Computed values

diamond cubic Si (space group No. 227), Te-vacancy complex (Te_{Si}–V_{Si}), charge 0, spin 1, about C3v symmetry, nucleus: Si with 4 Si at 2.36 Å, 3.95 Å from the atom with the most spin, mean of 3 alike
functional: DD-PBE0 on HSE06 geometries
remark: the ground state is unsure
net spin on the atom (in its Voronoi cell): 0.023 electrons

Si-Ge bond breaking by HF(aq) in SiGe modeled as a Si(GeH3)(OH)2-GeH3 cluster, 1 extra explicit H2O, 1 M etchant, associative mechanism
functional: r2SCAN-D4/SMD//B3LYP-D4
remark: this method missed its lab check; the change with temperature is unreliable; ωB97M-V's barriers for Ge and SiGe are far above those from measured etch rates
log10 of the Eyring rate per bond in s⁻¹ (80 °C, 1 mol/L of etchant): 0.8

α-SnO (space group P4/nmm), F on O's site next to N on O's site, charge 0
functional: r2SCAN
remark: such values missed their lab check, which had only other elements
initial-state Sn 3d binding-energy shift from the perfect crystal (mean over 2 atoms 1.9 Å from the defect's centre): -0.06 eV
initial-state Sn 3d binding-energy shift from the perfect crystal (mean over 2 atoms 3.2 Å from the defect's centre): -0.19 eV
initial-state Sn 3d binding-energy shift from the perfect crystal (mean over 2 atoms 3.3 Å from the defect's centre): 0.22 eV

monoclinic HfO2 (space group No. 14), Sn–W defect pair (Sn_{Hf}–W_{Hf}), charge -2, spin 1, about C1 symmetry, nucleus: Hf with 7 O at 2.06 to 2.26 Å, 3.39 Å from the atom with the most spin
functional: r2SCAN on HSE06 geometries
remark: hardly checked against measurements for such a metal; the isotropic part lacks core polarization
isotropic ¹⁷⁷Hf hyperfine coupling a: 6.94 MHz
axial ¹⁷⁷Hf hyperfine coupling b (A∥ = a + 2b): -0.21 MHz

aqueous cleavage of the Ga-O bond of Ga(OH)2(H2O)-OZn(OH)(H2O)2 (a cluster model of an oxide of In, Ga, Zn or Sn, such as IGZO or ITO) by H2O2 (keeping its O-O bond), 3 additional explicit H₂O, etchant at 1 mol L⁻¹, path starting with binding of the new group at the metal center
functional: ωB97M-V/SMD//B3LYP-D4
remark: this method missed its lab check; includes the metal's uptake of water; the metal may hold too few waters; forms with a further bridge, which can be much lower, were left out
electronic energy of the first transition state relative to the separated reactants (Ga-O forms and H transfer): -55.8 kJ/mol
electronic energy of the second transition state relative to the separated reactants (Ga-O breaks): -32.3 kJ/mol

β-Si3N4 (space group No. 176), Ga substituting for Si, charge-neutral paramagnetic centers with 1 unpaired electron, N_def = 1×10^20 cm^-3
functional: HSE06 (partly with r2SCAN force constants) + T-matrix and Boltzmann transport
remark: the same calculation in r2SCAN missed its lab check; leaves out scattering by the defect's spin or reorientation; this method makes the pure crystal's conductivity far too high
mean phonon-defect scattering rate from the mass change alone (2 THz): 0.32 ns⁻¹
mean phonon-defect scattering rate from the mass change alone (3 THz): 2.5 ns⁻¹
mean phonon-defect scattering rate from the mass change alone (4 THz): 7.7 ns⁻¹
mean phonon-defect scattering rate from the mass change alone (6 THz): 74 ns⁻¹
mean phonon-defect scattering rate from the mass change alone (8 THz): 71 ns⁻¹
mean phonon-defect scattering rate from the mass change alone (12 THz): 48 ns⁻¹

amorphous InGaZnO4, O atom (bonded to 2 In and 2 Zn; 3.85 Å from the defect) at an O vacancy with one H 2.7 Å away (charge -1; as H on metal; the missing O was bonded to 1 In and 2 Zn; the metals nearest to the vacant site are Zn at 1.2 Å, Zn at 1.8 Å, In at 2.3 Å, Ga at 2.9 Å and Ga at 2.9 Å)
functional: HSE06 on r2SCAN geometries
remark: such values missed their lab check; a learned potential made the glass; metals trap two of the electrons, and in HSE06 such forms are almost never as stable as charge +1
quadrupole coupling C_Q of ¹⁷O: 3.67 MHz

pre-reactive complex for the protonolysis reaction WO(NH2)F3 + NH3 → WO(NH2)2F2 + HF in the gas phase, total electron spin 0
functional: ωB97X-D3(BJ)
W-F distance (bond that the reaction breaks): 1.96 Å
W-F Mayer bond order (bond that the reaction breaks): 0.80
H-N distance (bond that the reaction breaks): 1.02 Å
H-N Mayer bond order (bond that the reaction breaks): 0.96
W-N distance (bond that the reaction forms): 2.29 Å
W-N Mayer bond order (bond that the reaction forms): 0.43

orthorhombic perovskite PbZrO3 (space group No. 55), S substituting for O, 4f site with 2 Zr neighbours at a mean 2.05 Å
functional: r2SCAN with HSE06 band edges
remark: an unsure finite-size correction; a lower state may be missing; the host's gap is unsure
transition level above valence band (+6/0): 1.03 eV
transition level below conduction band (+6/0): 2.82 eV

Si-O bond-breaking step in wet etching of borosilicate glass (cluster model Si(OH)3-OB(OH)3⁻) by aqueous H2F3⁻, 3 additional explicit water molecules, 1 M etchant, associative mechanism
functional: ωB97M-V/SMD//B3LYP-D4
remark: this method missed its lab check; continuum solvation is poor at so high a charge
electronic energy of the product complex relative to the separated reactants: -102.2 kJ/mol

second transition state in the aqueous cleavage of the Si-O bond of Si(OH)2F-OH by water, 3 further explicit waters, in pure water, associative path; at this point: 2 H transfers
functional: B3LYP-D4/C-PCM
Si-O distance (bond to the leaving group): 1.678 Å
magnitude of the imaginary frequency: 585 cm-1

individual titanium atom adsorbed on the (110) surface of molybdenum under an equibiaxial compressive strain of 3%
functional: RPBE
remark: not checked against measurements
hopping diffusion barrier in the easiest direction: 0.315 eV